Computed values

[DFT-r2SCAN] YTi2Co2 (space group I4/mmm), Fe substitutional on Co, 1/10 substitution: substitution energy = 0.8 eV